SnSe5 (space group #12), Si dopant on a Sn site (Si_Sn), 1 in 6
functional: PET-OMat-S (machine-learned potential)
remark: doubtful: it includes the strain energy of another functional's geometry
energy of substitution: 0.08 eV